Simulation summary

intermetallic YRhPdIn in F-43m, no. 216, (110)-oriented surface, 4.7 Å thick layer / DFT (PBEsol) / surface energy per unit area: 1.08 J m⁻²
intermetallic Y2ZnSn in P-1, no. 2, As on the Sn site, sublattice concentration 1/8 / DFT-LDA / DOS within ~0.4 eV of EF: 0.923 states/eV per atom
intermetallic TaTiCo4Al10 in C2/m, no. 12 / EAM (force field) / θD^el: 397.4 K
delafossite AgInO2 in R-3m, no. 166, Sb on the Ag site, sublattice concentration 1/7 / HSE06 hybrid DFT (remark: doubtful: differences from other cells or methods may come from unequal k-meshes, smearings or other settings) / largest single-site spin moment (m_max): 0.842 Bohr magnetons
intermetallic MnPd6Al in P4/mmm, no. 123, neutral Al-on-Mn antisite, supercell of 32 atoms / r2SCAN+rVV10 / DOS within ~0.4 eV of EF: 0.745 states/eV per atom / spin polarization ratio near the Fermi energy: -0.93 % / net magnetic moment of the simulation cell (spin only): 13.76 Bohr magnetons / largest single-site spin moment (m_max): 4.236 Bohr magnetons
ordered Sb2Se0.5S0.5Te2 in Pm, no. 6 / HSE06+D3(BJ) / Sb2SeTe2–Sb2STe2 mixing energy (P2/m endmembers as reference): 0.224 meV/atom
strontium nickel germanide (SrNiGe3) in I4mm, no. 107, Fe on the Ni site, sublattice concentration 1/5 / r2SCAN+rVV10 / substitution energy: 1.34 eV
intermetallic Hf3Co2Ga4 in P3, no. 143, neutral Hf-on-Ga antisite (12-fold site), supercell of 27 atoms / r2SCAN+rVV10 / DOS within ~0.4 eV of EF: 0.447 states/eV per atom
Sn5Ge3Si4 in P1, no. 1, neutral missing Ge atom (next to 1 Ge, 2 Si and 1 Sn), supercell size: 24 atoms, reference: pure elements / r2SCAN+SOC (remark: doubtful) / formation energy E_f: 1.57 eV
osmium ruthenium phosphide (OsRuP4) in P2/m, no. 10, Co on the Ru site, sublattice concentration 1/8 / HSE06 hybrid DFT / substitution energy: 1.24 eV
intermetallic Ba5Sr2 in R-3m, no. 166, (11-20)-oriented surface, 6.8 Å thick layer / r2SCAN+D4 / DOS within ~0.2 eV of EF: 1.305 states/eV per atom
intermetallic Co2Pd2Ni5, (100) thin film, roughly 10 angstroms thick, using the ordered phase's crystallographic axes, outermost cobalt atoms replaced by manganese / HSE06 hybrid DFT / WF: 3.67 eV
LuH2Br, neutral missing H atom (10-fold site) in a sheet, supercell of 32 atoms / r2SCAN+rVV10 (remark: doubtful: the moment doesn't fit the electron count, so bands are partly filled on this k-mesh) / net magnetic moment of the simulation cell (spin only): 0.778 Bohr magnetons / largest single-site spin moment (m_max): 0.036 Bohr magnetons
intermetallic MgAu2Bi in P4/mmm, no. 123 / DFT (PBEsol) / DOS within ~0.2 eV of EF: 0.313 states/eV per atom / average Fermi velocity: 9.220 10⁵ m/s
Ga8AsN7 in Fm-3m, no. 225 / SCAN+rVV10 (remark: doubtful: it includes the strain energy of another functional's geometry) / GaN–GaAs mixing energy (Fm-3m endmembers as reference): 300.8 meV/atom
BaSbAs in P2_1/m, no. 11, La on the Ba site, sublattice concentration 1/8 / SG4 (remark: doubtful: it includes the strain energy of another functional's geometry) / substitution energy: -0.56 eV
YRh2Sn in I4/mmm, Ga substituting for Sn, 1 in 8 / AM05 / DOS within ~0.4 eV of EF: 0.441 states/eV per atom
AcPtI, Br substituting for I in a sheet, 5.56% Br / DFT (PBEsol) / IP: 4.75 eV
intermetallic Ca6AuAg in I4/mmm, no. 139, (100)-oriented surface, 7.8 Å thick layer / HSE06 hybrid DFT / WF: 2.83 eV
Sb3O4Cl in P2/c, no. 13 / HSE06 hybrid DFT / a-axis lattice constant: 9.751 angstrom / b: 5.403 angstrom / lattice parameter c: 5.665 angstrom
magnesium zinc oxide (Mg5ZnO6) in P-3m1, no. 164, neutral missing Mg atom (site 2 of 3), supercell of 48 atoms / r2SCAN meta-GGA (remark: doubtful: the moment doesn't fit the electron count, so bands are partly filled on this k-mesh) / net magnetic moment of the simulation cell (spin only): 1.813 Bohr magnetons / largest single-site spin moment (m_max): 0.278 Bohr magnetons
tantalum niobium phosphide (Ta2NbP3) in R32, no. 155, (10-10)-oriented surface, 4.9 Å thick layer / r2SCAN meta-GGA / surface energy per unit area: 2.44 J m⁻²
ordered Mg0.5Zn0.5Si0.5Ge0.5P2 in I-4, no. 82 / HSE06 hybrid DFT / ΔHf: -0.37 eV atom⁻¹
CaNi2P2O8 in R-3, neutral O vacancy (1-fold site), 52-atom cell / DFT-LDA / theoretical max. energy gap near EF: 0.717 eV / theoretical energy separation between the highest filled and lowest empty states: 0.717 eV